First-principles data

Y6Si2SbTe3 (C2/m) by r2SCAN+rVV10 => N(EF) including spin-orbit coupling 0.20 per eV per atom
PtRhTe2 (Amm2) by r2SCAN meta-GGA => N(EF) including spin-orbit coupling 0.48 per eV per atom
Au7Al2Sn2 (P-1) by r2SCAN meta-GGA => N(EF) including spin-orbit coupling 0.32 per eV per atom
ScHf4Ti (C2) by r2SCAN meta-GGA => N(EF) including spin-orbit coupling 0.64 per eV per atom, cohesive energy with SOC 5.44 eV per atom